Formula	Space group	System	Method	Density of states within about 0.4 eV of the Fermi level [states/eV per atom]
CaV3Sb4	Fmmm	-	DFT-r2SCAN	0.749
Ni2In3	P-3m1, #164	-	DFT-r2SCAN	0.324
ScNi2P2	I4/mmm, #139	neutral Ni antisite on the Sc site, supercell of 25 atoms	DFT-r2SCAN	0.422
PtAu	P6_3/mmc, #194	-	MVS	0.531
Hf2Ni2Si3	P2_1/m, #11	Ge dopant on a Si site (3-fold site), 1-in-12 replacement	r²SCAN+SOC	0.388
L12 trinickel silicide	-	As dopant on a Ni site, 1-in-24 replacement	r²SCAN+rVV10	0.563
Nb6PtAl	Pm-3, #200	Si dopant on an Al site, 1-in-4 replacement	GAM	1.175
Hf4S3Se4Te	P3m1, #156	-	r²SCAN+D3(BJ)	0.185